- Sn3SiO8 (Immm), element: Si: r²SCAN, harmonic root-mean-square displacement of Si along one axis at 298 K by r2SCAN 0.062 Å